ordered Hf0.5Zr0.5O2 (Pc, #7), F–Y defect pair (FO–YZr), polar orthorhombic phase, Hf and Zr in alternate (001) planes, charge -1, spin 1/2, on the O site with 1 Hf and 2 Zr at a mean 2.11 Å, about C1 symmetry, nucleus: O with 2 Zr at 2.01 to 2.21 Å and 1 Hf at 2.08 Å, 2.21 Å from the atom with the most spin | r²SCAN on HSE06 geometries (remark: this charge is never the stable one) | ¹⁷O nuclear quadrupole coupling e²Qq/h: 1.58 MHz | Voronoi atomic spin population ρ: 0.051 electrons
monoclinic HfO2, W–vacancy defect pair (WHf–VHf), charge -3, spin 1/2, about C1 symmetry, nucleus: O with 1 W at 1.85 Å and 1 Hf at 2.01 Å, 1.85 Å from the atom with the most spin | DD-PBE0 on HSE06 geometries (remark: the sign means little, as η is near 1) | ¹⁷O nuclear quadrupole coupling e²Qq/h: 2.75 MHz
α-Al2O3 (R-3c), Ga on Al's site next to N on O's site, charge 0, spin 1/2, about C1 symmetry, nucleus: O with 4 Al at 1.87 to 2.03 Å, 2.69 Å from the atom with the most spin | r²SCAN on HSE06 geometries | ¹⁷O nuclear quadrupole coupling e²Qq/h: 2.29 MHz | Voronoi atomic spin population ρ: 0.045 electrons
monoclinic ZrO2 (P21/c, #14), F–Y defect pair (FO–YZr), charge +1, spin 1/2, on the O site with 3 Zr at a mean 2.09 Å, about C1 symmetry, nucleus: O with 3 Zr at 2.05 to 2.18 Å, 2.82 Å from the atom with the most spin | r²SCAN on HSE06 geometries | ¹⁷O nuclear quadrupole coupling e²Qq/h: -1.27 MHz | Voronoi atomic spin population ρ: 0.059 electrons